DFT results

Mo$_{2}$N(001) slab (β phase, Mo/N termination) with CH$_{4}$ adsorbed
functional: rev-vdW-DF2
d$_{max}$(C-H) within the adsorbate: 1.11 Å

MoO$_{2}$(CH$_{3}$)Br_ads on molybdenum (111)
functional: rev-vdW-DF2
d$_{max}$(C-H) within the adsorbate: 1.12 Å
d$_{max}$(Mo-O) within the adsorbate: 2.04 Å

CH$_{4}$* on Co/Si-terminated CoSi(100)
functional: rev-vdW-DF2
d$_{max}$(C-H) within the adsorbate: 1.12 Å

C2H6 adsorbed on Ru(10-15)
functional: rev-vdW-DF2
d$_{max}$(C-H) within the adsorbate: 1.13 Å
length of the C–C bond in the adsorbed state: 1.52 Å

Nb(CH$_{2}$)(CH$_{3}$)(ads) on NbSi$_{2}$(10$\bar{1}$2) with Si termination
functional: rev-vdW-DF2
d$_{max}$(C-H) within the adsorbate: 1.12 Å

CH$_{4}$ adsorbed on the Si-terminated TiSi(210) surface (b < c < a)
functional: rev-vdW-DF2
d$_{max}$(C-H) within the adsorbate: 1.11 Å

CH$_{3}$CH$_{2}$OH_ads on copper (111)
functional: rev-vdW-DF2
d$_{max}$(C-H) within the adsorbate: 1.11 Å
length of the C–C bond in the adsorbed state: 1.51 Å
C–O bond distance in the adsorbate: 1.46 Å
O–H bond distance in the adsorbate: 0.98 Å

TiH(CH3)Cl2 adsorbed on Al-terminated Al3Ti(110)
functional: rev-vdW-DF2
d$_{max}$(C-H) within the adsorbate: 1.12 Å
d$_{max}$(Ti-Cl) within the adsorbate: 2.45 Å
Ti–H bond distance in the adsorbate: 1.86 Å

CH$_{4}$_ads on iridium (211)
functional: rev-vdW-DF2
d$_{max}$(C-H) within the adsorbate: 1.14 Å

Mo(CH3NCH2)(N(CH3)2)3 adsorbed on Si-terminated Mo5Si3(110)
functional: rev-vdW-DF2
d$_{max}$(C-H) within the adsorbate: 1.17 Å
d$_{max}$(Mo-N) within the adsorbate: 2.46 Å
d$_{max}$(C-N) within the adsorbate: 1.48 Å

WO(CH$_{3}$)Cl$_{3}$_ads on tungsten (110)
functional: rev-vdW-DF2
remark: some starts fell apart, so it may be short-lived
d$_{max}$(C-H) within the adsorbate: 1.17 Å
d$_{max}$(W-Cl) within the adsorbate: 2.55 Å
W–O bond distance in the adsorbate: 2.12 Å